* Ta24W7Co [Fmmm]: r²SCAN volume 17.3 Å^3/atom
* Ti3GeN2 [P63/mmc, No. 194], (10-10) slab, slab: large: RPBE RPBE-calculated oxygen adsorption energy ΔE_O* -0.776 eV
* Tl3AsO4 [P63, No. 173], (10-10) slab: G0W0 from r2SCAN, with the vacuum from r2SCAN electron affinity χ of the lowest-energy surface from G_0W_0 2.43 eV, G0W0 ionization potential of the most stable surface 6.65 eV
* HfCrCo [Amm2, No. 38], (211) slab: r²SCAN surface energy 2.43 J m-2
* Al7HfTa16O48 [Fmmm]: r²SCAN shear modulus G 124 GPa, Young's modulus 320 GPa
* orthorhombic Ag3Sn, neon at an interstitial site (Ne_i): r²SCAN change in cell volume induced by one extra neon atom 30.2 Å³, total magnetic moment of the cell with one extra Ne atom relative to the pristine cell 0.00 Bohr magnetons
* BaS2 [I4/mcm, No. 140]: r2SCAN+rVV10 effective static dielectric constant seen by a point charge 9.7
* CuCo4GaO8 [F-43m, No. 216]: r²SCAN shear modulus G 91 GPa, Young's modulus 242 GPa